First-principles data

Cr$_5$Rh (space group P4/mmm) was studied in DFT (r2SCAN), where its wavelength (dip in reflectance) equals 430 nm and its reflectance (dip in reflectance) equals 52 %.
Within r²SCAN+rVV10, TiTaSe4 (space group C2/m) is found to have an interband ε2 (0.5 eV) of 17, an interband ε2 (0.75 eV) of 11, an interband ε2 (1 eV) of 12, an interband ε2 (1.25 eV) of 14, an interband ε2 (1.5 eV) of 13 and an interband ε2 (2 eV) of 6.4.
Within DFT (r2SCAN), TaGa$_2$Al (space group I4/mmm) is found to have a unscreened plasma energy of free electrons of 2.17 eV, a least unscreened plasma energy over polarisations of 1.81 eV, a lowest plasmon of 17.53 eV, a sunlight absorbed by an opaque piece of 49 %, a daylight through a 10 nm film of 20 % and a width of hyperbolic range of 0.00 eV.
Na$_2$In$_2$Se$_3$S (space group C2) was studied in r²SCAN+rVV10, where its volume equals 28.4 Å³/atom.
Within r²SCAN+rVV10, Rb2NaDyCl6 (space group Fm-3m) is found to have an electron density of states mass of 4.0 m_e, an effective density of conduction states at 300 K of 2e+20 per cm³, a distance to the next conduction band of 0.00 eV, a hole mass of 2.2 m_e, a hole density of states mass of 8.7 m_e and an effective density of valence states at 300 K of 6.4e+20 per cm³.
Nb$_2$Mn$_{21}$C$_6$ (space group Fm$\bar{3}$m) was studied in DFT (r2SCAN), where its mean Bader basin volume (Nb) equals 14.2 Å³, its mean Bader basin volume (Mn) equals 10.9 Å³ and its mean Bader basin volume (C) equals 9.8 Å³.
Within DFT (r2SCAN), Sr$_2$Ni$_3$ (space group Cmce) is found to have a colour CIELAB (L*) of 78, a colour CIELAB (a*) of 1, a colour CIELAB (b*) of 3 and a colour CIELAB (C*) of 3.
Bi2GaO5 (space group C2/c) was studied in DFT (r2SCAN), where its electrons per atom (filled shells, Bi 6s) equals 1.6, its band centre from the Fermi level (filled shells, Bi 6s) equals -8.79 eV, its electrons per atom (filled shells, Bi 6p) equals 1.2, its band centre from the Fermi level (filled shells, Bi 6p) equals -4.39 eV, its electrons per atom (filled shells, Ga 4s) equals 0.5 and its band centre from the Fermi level (filled shells, Ga 4s) equals -6.20 eV.
Within DFT (r2SCAN), TiCrSi4 (space group P2) (remark: metallic, and in good metals electrons carry most of the heat) is found to have a bulk over shear modulus of 1.12, a longitudinal sound speed of 8.76 km/s, a transverse sound speed of 5.60 km/s, a mean sound speed of 6.15 km/s, a Debye temperature of 782 K and a minimum lattice thermal conductivity of 2.0 W/(m K).
NbFeRhIr (space group I-4m2) was studied in DFT (r2SCAN), where its shear modulus equals 105 GPa, its Young's modulus equals 275 GPa, its Poisson ratio equals 0.31, its density equals 12.7 g/cm³, its hydrostatic bulk modulus equals 243 GPa and its universal anisotropy index equals 0.52.
Cs$_2$Rb$_3$InBr$_6$ (space group C2/m) was studied in r²SCAN+rVV10, where its volume equals 41.6 Å³/atom.
Within DFT (r2SCAN), Ca$_4$CeNp$_3$N$_8$ (space group R$\bar{3}$m) is found to have a nearest neighbours (Np–N) of 2.37 Å, a nearest neighbours (Ce–N) of 2.43 Å and a nearest neighbours (Ca–N) of 2.55 Å.
Within DFT (r2SCAN), NiPt$_4$Zn$_3$ (space group I4/mmm) is found to have a volume of 13.9 Å³/atom.
Within DFT (r2SCAN), Y4PdC2 (space group Cmcm) is found to have a site moments (C) of 0.03 μB.
Ca2PtGa3 (space group P63/mmc) was studied in DFT (r2SCAN), where its states at the Fermi level equals 0.33 per eV per atom.
La$_2$RuIr$_3$ (space group P6$_3$/mmc) was studied in DFT (r2SCAN), where its permittivity at 633 nm (ε1) equals -3.1 and its permittivity at 633 nm (ε2) equals 33.